DFT results

DFT (PBEsol) predicts that the band of the bend of OH bonded to two Al (mixed with the bend of OH bonded to two Al and Hf; the 3rd highest in wavenumber of 4 such; 5 modes per cell) at the reacting site after the step O-H* + O-HfCl3* → (O)2HfCl2* + HCl (earlier: HfCl4 binds at O-H and loses Cl as HCl) on hydroxylated α-Al2O3(0001) with a bridging OH density of 15.3 nm⁻² (computational cell 1.4 nm² in area) (remark: such values missed their lab check in r2SCAN+rVV10; the product may have lower forms; less sure, as it couples to atoms that were held) has a harmonic wavenumber (intensity-weighted mean) of 805 cm-1. LDA + Kubo-Greenwood on PBEsol geometries gives randomly placed Ru vacancies in Ru2Al3 [I4/mmm] (12.0 per 100 lattice sites, or 30% of the Ru sites, atoms at rest, averaged over directions) (remark: not checked against measurements) a residual resistivity of 160 μΩ cm and a residual resistivity per defect concentration of 13 μΩ cm per % of sites. r2SCAN + transition-state theory with a kT/h prefactor predicts that a regular Si-N bond near the interface of nitrided SiO2 on 4H-SiC(11-20) (0.8 Å into the 4H-SiC from interface 1, total charge 0, reaction: among the atoms of Si-N + HF, a step that breaks F-H and forms Si-F and N-H) (remark: one path at one site in one model; a more direct path may be much lower; not checked against measurements) has a log10 of the zero-point-corrected forward rate per second (at 125 °C) of -5.4, a log10 of the zero-point-corrected forward rate per second (at 400 °C) of 2.3, a log10 of the zero-point-corrected reverse rate per second (at 125 °C) of 0.8 and a log10 of the zero-point-corrected reverse rate per second (at 400 °C) of 6.0. r2SCAN + Landauer transport predicts that the antiphase boundary on (1 1 0) with displacement vector 1/2[1 -1 0] in L12 Al3Lu (remark: this method missed its lab check on pure metals' clean boundaries) has a specific resistance of 1.47 fΩ m², a mean electron reflection probability of 45.7 % and a Landauer conductance per area of 0.3102 ×10¹⁵ S/m². DFT (PBEsol) gives S substituting for Si at the coincidence interface of Pnma NiSi(010) with Ta-terminated WC-type TaN(0001) (one solute atom per 1.42 nm², with TaN strained 3.5% and -3% to fit a 5:19 surface-cell match at 7.4° rotation) (remark: the same calculation in r2SCAN missed its lab check; an idealized interface, with no sites tried inside the TaN; the fracture surfaces are metastable; the conductor would break within itself first) a Rice-Wang change in the work of separation per solute atom (negative if embrittling) (solute on the NiSi fracture surface) of -1.86 eV. PBEsol on rescaled r2SCAN geometries predicts that an additional C atom in a-Ta36Si14N50 (in one cell, at the most stable site, with nearby atoms Si 1.94, Si 1.95, Ta 2.12, Ta 2.15, Ta 2.47 Å away, without zero-point energy) (remark: not checked against measurements; a learned potential made the glass) has a solution energy at the most stable site (per atom, from diamond) of -0.15 eV. ωB97M-V//ωB97X-D3(BJ) gives the gas-phase dissociation CH2NHMe → CH3NHCH + H (parent molecule: methylaminomethyl radical) (remark: not checked against measurements) a bond dissociation energy at 0 K of 2.96 eV. r2SCAN ΔSCF on r2SCAN+rVV10 geometries gives a surface N atom (bonded to 2 Si, and to Hf of the adsorbate; 0.4 Å below the adsorbate-free surface's top heavy atom; one of 3 alike) beside the adsorbed product of the step HfCl3* → HfCl2* + Cl* (earlier: HfCl4 dissociates at its bond to Cl) on beta-Si3N4 (0001) (clean surface) (at a coverage of 0.67/nm²) (remark: its lab check passed, but had no case like this; the surface is metastable, as it has a lower form; the product may have lower forms) a core-level N 1s binding energy (from the vacuum level of the adsorbate-free surface, calibrated to one measured line) of 401.83 eV, a core-level N 1s binding-energy shift (relative to the substrate's own line) of -0.80 eV, an initial-state part of the N 1s shift (relative to the substrate's own line) of -0.55 eV and a final-state (screening) part of the N 1s shift (relative to the substrate's own line) of -0.25 eV. optB88-vdW//rev-vdW-DF2 predicts that Rh–F bond cleavage in adsorbed RhF on Rh(111), leaving Rh* and F* (remark: the same calculation in rev-vdW-DF2 missed its lab check) has an activation barrier from the adsorbed reactant of 0.69 eV. DD-r2SCAN predicts that the Ag_Hf defect in ordered Hf0.5Zr0.5O2 [Pc] (atomically ordered alloy, global-minimum geometry for each charge state q) (remark: the supercell may bias an open shell's anisotropy; not checked against measurements) has a lowest principal value of the elastic dipole (positive if it expands the crystal) (charge -2, Fermi level at the valence band top) of 3.8 eV, a middle principal value of the elastic dipole (positive if it expands the crystal) (charge -2, Fermi level at the valence band top) of 8.6 eV and a highest principal value of the elastic dipole (positive if it expands the crystal) (charge -2, Fermi level at the valence band top) of 14.1 eV. RPBE-D3//r2SCAN+rVV10 predicts that EtSH adsorbed on fluorinated wurtzite ZnO(10-10), with 11.9 F per nm² (coverage 0.75 per nm², intact) (remark: not checked against measurements; the surface is metastable, as it has a lower form; a bond of the surface opens) has an adsorption energy (negative if bound) of -1.07 eV. optB88-vdW on rev-vdW-DF2 geometries predicts that an ordered monolayer of the phosphonic acid C8H19O3P (R-PO(OH)2 → RPO3H* + ½ H2, R = octyl) on pristine Ru(0001) (coverage 3.17 molecules nm⁻², 1 per surface cell) (remark: not checked against measurements; noisy by about 0.05 eV) has a work function of the uncoated surface of 5.32 eV. PBE0-D3(BJ)//ωB97X-D3(BJ) predicts that the gas-phase ligand exchange VOCl3 + AlH3 → VH(O)Cl2 + AlH2Cl (remark: not checked against measurements; the saddle lies below the separated products) has an activation enthalpy at 298 K (from separated reactants, singlet path) of -57.1 kJ/mol. r2SCAN+rVV10 gives tetragonal (P42/nmc) ZrO2 with Ce on 6.25% of the cation sites (clamped to the polar phase's (001) plane at -2% biaxial strain, in its own lowest orientation, one quasi-random Zr30Ce2O64 cell) (remark: not checked against measurements) a mean optical permittivity of 5.25. ωB97M(2) with measured sublimation enthalpies and rev-vdW-DF2's formation energy of the solid gives the reaction 3 RhCl(PF3)2(g) + 11/6 Si3H8(g) → Rh3Si4(s) + 6 PF3(g) + 3/2 SiCl2(g) + 22/3 H2(g) (remark: the same calculation in ωB97M-V missed its lab check) a reaction enthalpy at 298 K of -6.93 eV. rev-vdW-DF2 predicts that gaseous B3N3H6 (SMILES B1NBNBN1) (from the crystal with space group P43212, 4 formula units per primitive cell) has a dipole moment of 0.00 D, a lowest harmonic wavenumber of 280 cm-1 and a mean B-N bond length of 1.432 Å.